Calculated properties

1. TaNb2Sn in P4/mmm: DFT-r2SCAN electric field gradient (EFG) V_zz at tantalum nuclei 23.5 ×10²¹ V/m², EFG asymmetry parameter η at the Ta site 0.00, absolute value of eQV_zz/h at the tantalum nucleus 1800 MHz, highest nuclear quadrupole resonance frequency of tantalum 386 MHz, electric field gradient (EFG) V_zz at niobium nuclei -6.34 ×10²¹ V/m², EFG asymmetry parameter η at the Nb site 0.00
2. Li2CuP4O12 in P-1: DFT-r2SCAN m(Cu) 0.71 μ_B
3. NaCu2AsS4 in I-42m: r²SCAN shifted to the HSE06 gap theoretical absorption edge offset above E_g 0.07 eV, direct absorption onset at α = 10 μm⁻¹ 2.31 eV, α_direct at λ = 589 nm 2.6 per μm, ideal solar cell efficiency η (thickness L = 0.5 μm, direct absorption) 21.3 %
4. FeNi2GaN in P4/mmm: DFT-r2SCAN orbital-resolved DOS at E_F for Fe 3d (eV⁻¹ per Fe atom) 0.31, orbital-resolved DOS at E_F for Ni 3d (eV⁻¹ per Ni atom) 0.22, orbital-resolved DOS at E_F for Ga 4s (eV⁻¹ per Ga atom) 0.042, orbital-resolved DOS at E_F for Ga 4p (eV⁻¹ per Ga atom) 0.064, orbital-resolved DOS at E_F for N 2p (eV⁻¹ per N atom) 0.094